First-principles data

Crystal & Space group & System & Theory & Remark & Result & observed \\
\hline
Y_Al at the 180° (10-10) domain wall in wurtzite AlN & - & zigzag IDB*, +4% biaxial strain perpendicular to c, q = 0, 94 Å² of wall per defect & r²SCAN+rVV10 & - & shortest bond of Y (at its best place at the wall) 2.19 Å; Bader charge of Y (at its best place at the wall) 2.00 e; shortest bond of Y (in its preferred domain) 2.19 Å; Bader charge of Y (in its preferred domain) 2.00 e & - \\
amorphous SiO2 film surface with an areal OH density of 4.1/nm² & - & reaction [C5H15N2Si]* + Ru(tmm)(CO)3 → [C5H15N2Si]Ru(tmm)(CO)2* + CO (Ru(tmm)(CO)3 = tricarbonyl(trimethylenemethane)ruthenium) at a full inhibitor layer of tris(dimethylamino)(methyl)silane (bound by SiMe(NMe2)3 + H* → SiC5H15N2* + C2H7N; 1.4 per nm²), less one molecule per cell,, slab cell with a surface area of 1.45 nm² & r²SCAN+rVV10 & an unconfirmed saddle; one patch of a glass that a learned potential made; the slab has a lower form & Bader charge of the reacting N atom at the transition state -1.45 e; Bader charge of the reacting Ru atom at the transition state 0.85 e; Bader charge of the reacting C atom at the transition state 1.11 e & - \\
underdense amorphous InGaZnO4 of density 5.53 g/cm³ & - & O atom (bonded to 3 Ga; to 1 In and 3 Ga without the defect; 3.71 Å from the defect) at an O vacancy holding one H (charge +1; as H on metal; the missing O was bonded to 3 Ga and 1 Zn; nearest metals Ga at 2.1 Å, Zn at 2.2 Å, Ga at 2.4 Å, Ga at 2.5 Å and Ga at 3.1 Å) & LAK on r²SCAN geometries & such values missed their lab check; a learned potential made the glass; the structure isn't a minimum in HSE06 & quadrupole coupling C_Q of ¹⁷O 4.37 MHz & - \\
β2 phase of the otherwise clean GaAs(001)-(2×4) surface & - & reaction H* + H* → H2(g) (recombinative desorption) at a threefold atom at the trench's edge and the dimer atom that it bears (Ga-H and As-H), lateral cell area of 2.55 nm² & rev-vdW-DF2//r²SCAN+rVV10 & r2SCAN+rVV10 missed its lab check on barriers; a higher saddle may lie on the way & activation barrier 1.44 eV; reverse barrier (from the adsorbed products) 1.43 eV & - \\
diamond-cubic Ge & Fd-3m & Ti on Ge's site & DD-RSH-CAM & an unsure finite-size correction; spin-orbit coupling matters here, and is left out; less sure for a partly filled d or f shell; a charge may not be stable; this method missed its lab check & transition level above valence band (0/-1) 0.53 eV; transition level below conduction band (0/-1) 0.18 eV; transition level above valence band (-1/-2) 0.71 eV; transition level below conduction band (-1/-2) 0.00 eV & Ge (Fd-3m): defect level above the valence band = 0.028 eV (for Ti, single acceptor 0/-, substitutional, corrected for Poole-Frenkel effect, DLTS), defect level above the valence band = 0.028 eV (for Ti, single acceptor, 0/-, substitutional, corrected for Poole-Frenkel effect, DLTS), defect level below the conduction band = 0.201 eV (for Ti, double acceptor, -/2-, substitutional, enthalpy corrected for capture barrier, DLTS), defect level below the conduction band = 0.228 eV (for Ti, double acceptor, -/2-, substitutional, apparent activation energy, DLTS) \\
bare (0001) face of ruthenium & - & inhibitor layer of pivalic acid (bound by tBuCOOH → C5H9O2* + ½ H2), slab cell with a surface area of 1.57 nm² & rev-vdW-DF2//r²SCAN+rVV10 & r2SCAN+rVV10 missed its lab check on layers' densities and losses & reaction energy per added molecule (from 0 to 0.6 per nm²) -1.49 eV; reaction energy per added molecule (from 0.6 to 1.3 per nm²) -1.52 eV; reaction energy per added molecule (from 1.3 to 1.9 per nm²) -1.49 eV; reaction energy per added molecule (from 1.9 to 2.5 per nm²) -1.50 eV; reaction energy per added molecule (from 2.5 to 3.2 per nm²) -1.28 eV; reaction energy per added molecule (from 3.2 to 3.8 per nm²) -0.47 eV & - \\
an isolated pair of neutral H and Hf atoms & - & lowest electronic state found & scalar-relativistic r²SCAN & - & highest occupied orbital energy (0.7 Å apart) -3.82 eV; highest occupied orbital energy (0.8 Å apart) -3.66 eV; highest occupied orbital energy (0.9 Å apart) -3.53 eV; highest occupied orbital energy (1 Å apart) -3.43 eV; highest occupied orbital energy (1.1 Å apart) -3.37 eV; highest occupied orbital energy (1.2 Å apart) -3.35 eV & - \\
amorphous In-Zn oxide (In:Zn = 1:5) & - & In atom (bonded to 6 O at 2.14 to 2.47 Å), defect-free, quenched sample 1 & r²SCAN with semicore states & such values missed their lab check, which had only other elements; a learned potential made the glass & quadrupole coupling C_Q of ¹¹⁵In 199 MHz & - \\
gaseous TiCl2(NEtMe)⁺ & - & rearranged, cation of: dichloro(ethylmethylamido)titanium & ωB97M-V//ωB97X-D3(BJ) & - & ground-state spin multiplicity 1 & - \\
neutral Si atom interacting with a neutral Os atom in vacuum & - & for the lowest-energy unrestricted determinant found & scalar-relativistic Hartree-Fock & unlike r2SCAN's & net number of unpaired spins (0.4 Å apart) 2; net number of unpaired spins (0.9 Å apart) 2; net number of unpaired spins (1 Å apart) 2; net number of unpaired spins (1.3 Å apart) 2 & - \\
substrate-free TiO2 film (tetragonal rutile, P42/mnm) with (101) orientation and 6 layers of cations & - & 7 adsorbed H2O per face in a 2×1 cell (50 Å²) & r²SCAN+rVV10 & the same calculation in HSE06 missed its lab check; some molecules are loosely bound and turn easily; sensitive to the arrangement of H; the k-mesh can miss a band edge & ionisation energy (from the bulk band edge, face with the higher vacuum level) 6.86 eV; ionisation energy (from the bulk band edge, face with the lower vacuum level) 6.74 eV & - \\
amorphous In-Ga-Zn oxide (In:Ga:Zn = 2:1:1) & - & O atom (bonded to 2 In and 1 Ga; to 2 In and 2 Ga without the defect; 3.48 Å from the defect) at interstitial H (charge +1; as a hydroxyl; nearest metals In at 2.7 Å, In at 2.7 Å, In at 2.8 Å, In at 3.2 Å and Ga at 3.4 Å) & HSE06 on r²SCAN geometries & such values missed their lab check; a learned potential made the glass; the sign means little, as η is near 1 & quadrupole coupling C_Q of ¹⁷O 4.08 MHz & - \\
[Si(OH)4](aq) + C6H8O7(aq) = [Si(C6H6O7)(OH)2(H2O)](aq) + H2O & - & ligand, in any protonation state: citrate & LC-ωPBE-D3(BJ)/SMD//B3LYP-D4 with no outer waters & not checked against measurements, and ωB97M-V/SMD's mean absolute error on binding constants is 8.1 log units & log10 of the equilibrium constant at 25 °C -2.4 & - \\
the reaction CHCHCHCHCHC* → CHCHCH* + CHCHC* on Si-terminated tetragonal MoSi2(112) & - & - & harmonic transition-state theory on rev-vdW-DF2 & this method missed its lab check on barriers & log10 of the forward rate constant in s⁻¹ (200 °C) -2.0; log10 of the forward rate constant in s⁻¹ (300 °C) 0.6; log10 of the forward rate constant in s⁻¹ (400 °C) 2.4; log10 of the backward rate constant in s⁻¹ (300 °C, per site at unit coverages) -0.3 & - \\
aqueous conversion of [Ru(C2O4)(H2O)4]⁺ (octahedral, doublet, ligand bound by 2 carboxyl O) to [Ru(C2HO4)(OH)(H2O)4]⁺ (octahedral, doublet, ligand bound by 1 carboxyl O, protonated at carboxyl O) & - & balanced by liquid water; ligand, in any protonation state: oxalate & ωB97M-V/SMD//B3LYP-D4 with no outer waters & not checked against measurements & standard Gibbs energy change at 25 °C 28.1 kJ/mol & - \\
bare Au(111) & - & ordered monolayer of the thiol C6HF5S (R-SH → RS* + ½ H2, R = pentafluorophenyl), 3.43 molecules per nm², 2 per cell & rev-vdW-DF2 & not checked against measurements; without the metal adatoms that real thiolates bind; without the herringbone reconstruction & reaction energy per molecule (from the uncoated surface and the gas, negative if favourable) -0.80 eV; reaction energy per area (from the uncoated surface and the gas, negative if favourable) -2.7 eV/nm² & - \\
4H-SiC & - & native carbon interstitial next to an oxygen interstitial defect (C_i–O_i), 4H polytype, charge +1, spin 1/2, about Cs symmetry, nucleus: C with 4 Si at 1.79 to 1.91 Å, 2.85 Å from the atom with the most spin, mean of 2 alike & r²SCAN on HSE06 geometries & - & net spin on the atom (in its Voronoi cell) 0.031 electrons & - \\
Ti & P6_3/mmc & Cu solute & optB86b-vdW on r²SCAN geometries & the same calculation in r2SCAN missed its lab check on differences between solutes & equilibrium activation energy of diffusion by vacancies, from its most stable site 2.93 eV & - \\
CH3CHCH2 adsorbed on W(110) & - & - & detailed balance with unit sticking on rev-vdW-DF2 & this method missed its lab check on binding energies & log10 of the desorption rate constant in s⁻¹ (200 °C) -1.9; log10 of the desorption rate constant in s⁻¹ (300 °C) 1.5; log10 of the desorption rate constant in s⁻¹ (400 °C) 3.9 & - \\
reaction Rh(acac)(CO)2* + O* → Rh(acac)(CO)* + CO2* on Rh(111) precovered with 5.1 O per nm² & - & 1.57 nm² cell, acac: acetylacetonate & harmonic transition-state theory on optB88-vdW//rev-vdW-DF2 & the same calculation in rev-vdW-DF2 missed its lab check on clean surfaces' barriers; the barrier may be too low, as DFT didn't follow the whole path; DFT didn't follow the whole path; may be too fast, as any rise to the separated fragments isn't counted & log10 of the forward rate constant in s⁻¹ (200 °C, per site at unit coverages) -1.2; log10 of the forward rate constant in s⁻¹ (300 °C, per site at unit coverages) 1.3; log10 of the forward rate constant in s⁻¹ (400 °C, per site at unit coverages) 3.1 & - \\
[Ce(C2HO4)(H2O)7]²⁺ dissolved in water & - & capped square antiprismatic, doublet, ligand bound by 2 carboxyl O, protonated at carboxyl O; ligand, in any protonation state: oxalate & B3LYP-D4/C-PCM with no outer waters & - & shortest bond length from Ce to the ligand's carboxyl O 2.499 Å; longest bond length from Ce to the ligand's carboxyl O 2.687 Å; shortest bond length from Ce to water 2.585 Å; longest bond length from Ce to water 2.618 Å & - \\
wurtzite-type AlN with lutetium substituted on 16.7% of the cation sites & - & (0001) thin film, in-plane biaxial strain -2%, one Al40Lu8N48 quasirandom supercell, homogeneous ferroelectric switching along the path through the planar h-BN-like configuration & DFT-PBEsol & not checked against measurements & switching barrier 493.8 meV per formula unit; energy of the reversed state relative to the start, with the dopants left in place 3.5 meV per formula unit; spontaneous polarization (half the charge switched along c) 131.9 μC/cm² & - \\
wurtzite AlN alloyed with Ca and Hf at 25% and 25% of the cation sites, respectively & - & zero stress, one Al24Ca12Hf12N48 special quasirandom structure (SQS) & hybrid DFT (HSE06) & the same calculation in r2SCAN+rVV10 missed its lab check & optical permittivity perpendicular to c 4.90; optical permittivity along c 5.10 & - \\
NO/Mo5Si3(110) adlayer system with Si termination & - & lateral cell area: 1.01 nm² & RPBE//rev-vdW-DF2 & not checked against measurements & mean adsorption energy per adsorbate (negative if bound) (1.0 per nm²) -1.98 eV; mean adsorption energy per adsorbate (negative if bound) (4.0 per nm²) -1.80 eV; mean adsorption energy per adsorbate (negative if bound) (5.0 per nm²) -1.63 eV; mean adsorption energy per adsorbate (negative if bound) (6.0 per nm²) -1.59 eV & - \\